At the r²SCAN level, a neutral vacant scandium site (site 1 of 2) in Sc4GaC2Bi in P-6m2 (relative to the pure elements, supercell of 32 atoms) shows a formation energy E_f of 4.79 eV.

At the GGA-PBEsol level, VMo2C2 in R-3m shows a formation energy of -0.30 eV atom⁻¹.

At the r²SCAN level, a silicon substitutional on phosphorus (next to 1 Al and 3 Ga) in Ga2Al3N3P2 in R3m (1 of 8 replaced) (remark: doubtful) shows a substitution energy of 1.80 eV.

At the r²SCAN+D3(BJ)-ATM level, Cu substituting for Zn in Rb4CdZnSn2 in C2/m (1 in 4) shows a net spin magnetic moment per cell of 0.917 Bohr magnetons and a highest spin magnetic moment among all atomic sites of 0.086 Bohr magnetons.

According to vdW-DF-C09, the (100) face of Hf2PdCu2 in P4/mbm (10.2 Å slab) has a WF of 3.45 eV.

At the HSE level, the (101) face of Pd4Bi3 in I4/mmm (7.0 Å slab) shows a WF of 4.39 eV.

At the HSE level, a neutral native arsenic interstitial in Sr2As in I4/mmm (30-atom host supercell) (remark: doubtful) shows a net spin magnetic moment per cell of 1 Bohr magnetons.

According to GGA-PBEsol, the (100) face of V3C in Pnma (8.2 Å slab) has a DOS within ~0.2 eV of EF of 0.936 states/eV per atom.